DFT results

We ran r2SCAN on the point defect Cl_i in magnesium zirconium nitride (MgZr2N) in R-3m and found that its binding energy of a single interstitial Cl atom is 1.18 eV, its volume occupied by a single inserted Cl atom is 8.7 Å³ and its ΔM_tot of the cell on adding one Cl atom is 0.00 Bohr magnetons.
We ran DD-r²SCANH with spin-orbit coupling on perovskite lanthanum rhodate and found that its smallest vertical gap relative to the band gap E_g, both from DD-r2SCANH is 0.00 eV.
We ran r2SCAN on barium lanthanum tantalum oxide (Ba2LaTaO6) in C2/m and found that its crystallographic density D_x is 7.08 g/cm³, its formation energy ΔE_cp relative to the most competing phases is -33 meV per atom and its cohesive energy (E_coh) is 6.66 eV atom⁻¹.
We ran HSEsol on Y6WO12 in R-3 and found that its E_f is -3.55 eV atom⁻¹. In the lab, it shows a formation enthalpy of -6694 kJ/mol.
We ran r2SCAN on a (10-10) slab of intermetallic Ta2Ni3Ru3 in P-6m2 and found that its specific surface energy is 2.54 J/m2.
When magnesium ruthenium oxide (MgRuO4) in Cmcm is calculated with r2SCAN, the crystallographic density D_x is 4.05 g/cm³, the formation energy ΔE_cp relative to the most competing phases is 119 meV per atom and the cohesive energy (E_coh) is 4.75 eV atom⁻¹.
When magnesium palladium fluoride (MgPdF6) in R-3 is calculated with PBE0, the magnetic moment is 0.00 μ_B/atom.
We ran r2SCAN on YFe4Al8 in I4/mmm and found that its magnetic moment is 0.54 μ_B/atom.
We ran r²SCAN, against HSE06's band edges on the point defect Be_i in PZT 40/60 (Pb5Zr2Ti3O15) in Pmm2 and found that its distance of the deepest charge transition level from the closer band edge is 0.20 eV.
When the point defect V_O[0] in scandium molybdenum oxide (ScMoO4) in Pbcn (O-rich) is calculated with r2SCAN, the ΔE_f is 5.17 eV.
When TiNiGe in Pnma is calculated with r2SCAN, the bulk modulus K is 172 GPa.
We ran r2SCAN on palladium bismuth selenide (Pd5BiSe2) in I4/mmm and found that its E_f is -0.27 eV atom⁻¹.
When Ba8N8O16Ta7Tc in P4mm is calculated with HSE06, the theoretical bandgap is 2.11 eV.
When lithium barium copper oxide (LiBa16Cu31O32) in C2/m is calculated with HSE06, the magnetic moment is 0.00 μ_B/atom.
When intermetallic Sr3Cu8Sn4 in P6_3mc is calculated with r²SCAN, for its lowest face, the E_surf is 0.85 J/m2 and the work function is 3.30 eV.
When a (101) slab of titanium cobalt silicide (TiCoSi) in Pnma is calculated with RPBE, the E_ad of N using RPBE is -1.38 eV.